Computed values

PBEsol gives tetragonal PdRh3Ni4As2P2 (No. 107) a theoretical E_gap of 0.00 eV.